We ran ωB97M-V//ωB97X-D3(BJ) on the gas-phase dissociation Zn(OEt)⁺ → Zn⁺ + OEt (remark: not checked against measurements; a structure keeps a stray imaginary mode; the ion is at best metastable) and found that its reaction energy for dissociation at 0 K is 2.34 eV. When the isolated neutral Rb–Au diatomic system (lowest state found, impact parameter b = 0, vs. Ecm) is calculated with scalar-relativistic Hartree-Fock (remark: not checked against measurements), the minimum internuclear distance at a collision energy of 1 eV is 2.294 angstrom, the minimum internuclear distance at a collision energy of 3 eV is 2.098 angstrom, the minimum internuclear distance at a collision energy of 10 eV is 1.790 angstrom, the minimum internuclear distance at a collision energy of 30 eV is 1.503 angstrom, the minimum internuclear distance at a collision energy of 100 eV is 1.207 angstrom and the minimum internuclear distance at a collision energy of 300 eV is 0.961 angstrom.